{"compound": "C₄H₆CoO₆", "space_group": "P2₁/c", "method": "r²SCAN+U+rVV10", "3d-projected electron count per Co site in the occupied bands": 7.2, "centre of gravity of the occupied Co 3d states with respect to the top of the valence band [eV]": -2.11, "1s-projected electron count per H site in the occupied bands": 0.5, "centre of gravity of the occupied H 1s states with respect to the top of the valence band [eV]": -5.68, "2p-projected electron count per C site in the occupied bands": 2.2, "centre of gravity of the occupied C 2p states with respect to the top of the valence band [eV]": -5.95}
{"compound": "Ca3Pd2Pt", "space_group": "P4/mmm", "method": "r2SCAN meta-GGA", "4d-projected electron count per Pd site in the occupied bands": 9.7, "occupied Pd 4d band center relative to the Fermi level [eV]": -2.61, "5d-projected electron count per Pt site in the occupied bands": 9.5, "occupied Pt 5d band center relative to the Fermi level [eV]": -2.65}
{"compound": "Y₅SnSe₅", "space_group": "C2/m", "method": "r²SCAN+rVV10", "4d-projected electron count per Y site in the occupied bands": 1.9, "5s-projected electron count per Sn site in the occupied bands": 1.3, "occupied Sn 5s band center relative to the Fermi level [eV]": -7.81, "5p-projected electron count per Sn site in the occupied bands": 3.2, "occupied Sn 5p band center relative to the Fermi level [eV]": -1.97, "4p-projected electron count per Se site in the occupied bands": 4.7}
{"compound": "KBa₂Cr₂F₁₁", "space_group": "I4/mmm", "method": "r²SCAN+U", "3p-projected electron count per K site in the occupied bands": 6.0, "centre of gravity of the occupied K 3p states with respect to the top of the valence band [eV]": -11.64, "5p-projected electron count per Ba site in the occupied bands": 5.9, "centre of gravity of the occupied Ba 5p states with respect to the top of the valence band [eV]": -10.51, "3d-projected electron count per Cr site in the occupied bands": 3.9, "centre of gravity of the occupied Cr 3d states with respect to the top of the valence band [eV]": -2.01}
{"compound": "Ba₂LaZnSe₅", "space_group": "Cmc2₁", "method": "r²SCAN+rVV10", "5p-projected electron count per Ba site in the occupied bands": 6.0, "centre of gravity of the occupied Ba 5p states with respect to the top of the valence band [eV]": -12.33, "5d-projected electron count per La site in the occupied bands": 1.8, "4f-projected electron count per La site in the occupied bands": 0.2, "centre of gravity of the occupied La 4f states with respect to the top of the valence band [eV]": -1.13, "3d-projected electron count per Zn site in the occupied bands": 10}
{"compound": "Mg4Ag5Zn", "space_group": "P4/mmm", "method": "r2SCAN meta-GGA", "4d-projected electron count per Ag site in the occupied bands": 9.9, "occupied Ag 4d band center relative to the Fermi level [eV]": -5.38, "3d-projected electron count per Zn site in the occupied bands": 10, "occupied Zn 3d band center relative to the Fermi level [eV]": -7.77}
{"compound": "Au₂Ga₂Sn", "space_group": "P6₃/mmc", "method": "r2SCAN meta-GGA", "5d-projected electron count per Au site in the occupied bands": 9.5, "occupied Au 5d band center relative to the Fermi level [eV]": -5.58, "4s-projected electron count per Ga site in the occupied bands": 1.3, "occupied Ga 4s band center relative to the Fermi level [eV]": -6.35, "4p-projected electron count per Ga site in the occupied bands": 2.0, "occupied Ga 4p band center relative to the Fermi level [eV]": -4.02}
{"compound": "Na₃In₃SnS₈", "space_group": "R3̄m", "method": "r2SCAN meta-GGA", "5s-projected electron count per In site in the occupied bands": 0.9, "centre of gravity of the occupied In 5s states with respect to the top of the valence band [eV]": -5.52, "5p-projected electron count per In site in the occupied bands": 1.5, "5s-projected electron count per Sn site in the occupied bands": 1.1, "centre of gravity of the occupied Sn 5s states with respect to the top of the valence band [eV]": -7.16, "5p-projected electron count per Sn site in the occupied bands": 2.0}